the fourth transition state in the aqueous cleavage of the Ge-O bond of Ge(OH)-OGeOH (a cluster model of GeO) by F⁻ (3 further explicit waters, etchant at 1 mol/L, associative path; at this point: Ge-F forms and Ge-O breaks) was studied in ωB97M-V/SMD//B3LYP-D4, where its WBI(Ge–O_leaving) equals 0.33, its intrinsic atomic orbital partial charge on the central germanium atom equals 0.83 e, its partial charge on the leaving oxygen from intrinsic atomic orbital analysis equals -0.77 e and its WBI of the forming Ge–F bond equals 0.10.

An O atom (bonded to 3 Hf at 2.03 to 2.27 Å and 1 La at 2.28 Å; bonded to the added La; 3.4 Å into the amorphous HfO2 from the electrode's outer plane) at La on Hf's site (2.7 Å into the amorphous HfO2 from the electrode's outer plane) in a stack of amorphous HfO$_{2}$ film with Ti$_{3}$AlC(001) top and bottom electrodes was studied in LAK ΔSCF on r²SCAN geometries (remark: atoms' shifts narrowly missed their lab check; one small model of the interface; the stack's own moments are left out; the shift's zero is unsure by a few tenths of an eV), where its O 1s binding energy minus its average over sites 3 to 5.5 Å from the metal in amorphous HfO$_{2}$ without the defect equals -0.31 eV.

Within PBEsol ΔSCF on r²SCAN+rVV10 geometries, a C atom (bonded to H, 2 C and Ru; one of 5 alike) of intact adsorbed RuCp2 on bare Co(0001) slab (coverage 1.19 per nm²) (remark: not checked against measurements; partly dissociated, with a bond stretched by over 18%; at best metastable, as a reacted form is lower) is found to have a C 1s core-level shift relative to C bonded to H, 2 C and Ru in gas-phase RuCp2 (adsorbate-free surface's work function added) of -0.38 eV.

$\mathrm{Ag_{Nb}}$ in ferroelectric LiNbO$_{3}$ in R3c, rhombohedral was studied in hybrid DFT (HSE06) (remark: less sure for a partly filled d or f shell; the host's gap is unsure), where its transition level (-3/-4) above E$_{v}$ equals 2.90 eV and its transition level (-3/-4) below E$_{c}$ equals 2.23 eV.